* extra aluminum atom in fluorosilicate glass (SiOF) with F content of 7%, charge +3, Fermi level at mid-gap, mean over cells' lowest sites: r²SCAN+rVV10 on r²SCAN geometries (remark: not checked against measurements; the glass is a bond-switching model) solution energy with respect to elemental bulk Al 4.12 eV, incorporation energy relative to an isolated Al atom 0.38 eV
* gaseous Hf(MeCp)2Me, name: methylbis(methylcyclopentadienyl)hafnium: B2GP-PLYP-D3(BJ)//ωB97X-D3(BJ) (remark: not checked against measurements) vertical IP 5.43 eV, adiabatic ionization potential 5.41 eV, adiabatic electron affinity 0.26 eV, first VDE of the corresponding monoanion 0.33 eV
* amorphous InGaZnO4 of low density (4.75 g/cm³), O atom (bonded to 1 Ga and 2 Zn at 1.85 to 2.01 Å), defect-free, quenched sample 8: r2SCAN (remark: such values missed their lab check; a learned potential made the glass) ¹⁷O quadrupole coupling constant (C_Q) 5.06 MHz, η$_Q$ 0.11
* the gas-phase dissociative ionization e⁻ + SiCl3Br → SiCl3⁺ + Br + 2 e⁻: PBE0-D3(BJ)//ωB97X-D3(BJ) (remark: not checked against measurements) reaction threshold energy from thermochemistry at 0 K 11.79 eV
* α-quartz O$_2$Si (P3$_2$21, No. 154), native oxygen interstitial (O$_{i}$), charge -2, C1 symmetry: PBEsol at r²SCAN's lattice length of the shortest O–Si bond at the defect center in a supercell of 72 lattice sites with single-k-point sampling 1.670 angstrom
* Cl⁺ fragment ion production via e⁻ + HfCl$_4$ → HfCl$_3$ + Cl⁺ + 2e⁻ in the gas phase: B2GP-PLYP-D3(BJ)//ωB97X-D3(BJ) (remark: not checked against measurements) reaction threshold energy from thermochemistry at 0 K 18.14 eV
* reaction Mo(EtCp)2* + O* → Mo(cyclo[C(CH2CH2)CHCHCHCH])(EtCp)* + OH* on Mo(110): optB88-vdW//rev-vdW-DF2 (remark: the same calculation in rev-vdW-DF2 missed its lab check) reaction barrier referenced to the separately adsorbed reactants 1.62 eV
* ClF$_3$ adsorption on hydroxylated hexagonal La$_2$O$_3$(0001), OH coverage 10.0 nm⁻², coverage 0.83 per nm², reacted: split into F2Cl (on La) and F (on La), 1 Cl-F bond opened: RPBE-D3//r²SCAN+rVV10 (remark: not checked against measurements; one of several forms of this termination; the surface is metastable, as it has a lower form; other products may be lower) ΔE$_{ads}$, reactive, from the gas phase (exothermic < 0) -4.31 eV
* hydroxyl-terminated α-Al$_2$O$_3$(0001), 15.3 bridging OH per nm², reaction O-H* + SiCl4 → O-SiCl3* + HCl (first ligand exchange), 1.37 nm² cell: ωB97M-V//r²SCAN+rVV10 (remark: r2SCAN+rVV10 missed its lab check on barriers) activation energy from the adsorbed state 0.80 eV, E$_{TS}$ relative to separated reactants 0.31 eV, E$_a$,overall incl. desorption (largest energy increase from any state to a later one) 0.80 eV
* monoclinic O$_2$Zr (P2$_1$/c, No. 14), silicon–fluorine defect pair (Si$_{Zr}$–F$_{O}$), in its lowest form at each charge: DD-r²SCAN (remark: its two charges lie on unlike sites or axes; not checked against measurements) charge-state transition level (1+/1-) referenced to the VBM 5.23 eV, pressure coefficient of the (+1/-1) transition level relative to the valence band maximum 40 meV/GPa, pressure coefficient of the depth of the (+1/-1) charge transition level below the conduction band edge -38 meV/GPa
* CuInP$_2$S$_6$-type monolayer CuInP$_2$S$_6$, at +2% biaxial strain, in a form with no polar shift, on the polar form's lattice: LDA (remark: not checked against measurements) E − E$_{polar}$ 266.58 meV per 10-atom cell
* initially bare anatase TiO2(101), after replacing 0.9 O per nm² by S, reaction O(surface) + 1/2 S2(g) → S(surface) + 1/2 O2(g), 1.16 nm² cell: RPBE//r²SCAN+rVV10 (remark: not checked against measurements) average ΔE of reaction over the coverage range from zero to the present coverage 1.97 eV